[HSE06@PBE] pyrite-type ZnSe2 [Pa-3], (110) surface, 4.4 Å film: valence band maximum below the vacuum level = 5.84 eV
[PBE] monoclinic SnGe₂O₆ [C2, no. 5]: average electron effective mass = 0.41 mₑ
[HSE06] rhombohedral GaAl₄As₃Sb₂ [R3m, no. 160], (112̄0) slab, slab thickness = 6.2 Å: computed band-gap energy = 0.78 eV
[MACE-MPA-0+D3(BJ) (machine-learned potential)] orthorhombic LaLuO₃, (001) slab, slab thickness = 8.7 Å: E_surf = 1.45 J m-2